formula, space group, functional, median phonon energy weighted by contribution to the resistivity at 77 K [meV]
ordered ZrSb0.5As0.25P0.25, "P-3m1, trigonal", DFT-r2SCAN, 17
TaGa3, "I4/mmm, tetragonal", PBEsol+SOC, 13
Ca3Pd7Zn2, R-3m, DFT-r2SCAN, 10
IrSn2, Fm-3m, DFT-r2SCAN, 11
ZrTa3C4, Pm-3m, PBEsol+SOC, 14
ordered W0.75Mo0.25, "Immm, orthorhombic", PBEsol+SOC, 19
Zr5C3N2, "R-3m, rhombohedral", DFT-r2SCAN, 23
NiAs-type CuSn, -, PBEsol+SOC, 10
Ti4GeC3 MAX phase, -, DFT-r2SCAN, 14
ScZrNi2Al4, "Amm2, orthorhombic", DFT-r2SCAN, 18
BaRu2P2, I4/mmm, DFT-r2SCAN, 13
MoSi2-type Ti2Zn, -, DFT-r2SCAN, 13
Ti3GeN, Cmcm, DFT-r2SCAN, 21
SrMgPd, "Pnma, orthorhombic", DFT-r2SCAN, 10
CaNiCu2, "R-3m, rhombohedral", DFT-r2SCAN, 11
HfMoP, "P-62m, hexagonal", PBEsol+SOC, 16
La7Ni3, P63mc, DFT-r2SCAN, 6.5
D022 HfGa3, -, DFT-r2SCAN, 13
BaIrP, "P2_13, cubic", PBEsol+SOC, 10
Y3Mg3CuZn2, "P-62m, hexagonal", DFT-r2SCAN, 11
Sc3As2, "Pnma, orthorhombic", DFT-r2SCAN, 16
Hf2ZrN, "Cmmm, orthorhombic", PBEsol+SOC, 16
Pd4Au3In, "I4/mmm, tetragonal", PBEsol+SOC, 11
ZrMoSi, Pnma, DFT-r2SCAN, 21
Ho3Rh9Sn3Si2, "P-62m, hexagonal", DFT-r2SCAN, 9.1
Ti5Ru4Rh, P4/mmm, DFT-r2SCAN, 15
ordered RhIn0.2Al0.8, "P4/mmm, tetragonal", DFT-r2SCAN, 17
Sc3MgZn4, "I4/mmm, tetragonal", DFT-r2SCAN, 12
TaW3, "Immm, orthorhombic", PBEsol+SOC, 19
Zr6PtSb2, "P-62m, hexagonal", PBEsol+SOC, 13
YRh3Si2, "Imma, orthorhombic", DFT-r2SCAN, 9.6
ScAg2Al, Fm-3m, DFT-r2SCAN, 7.4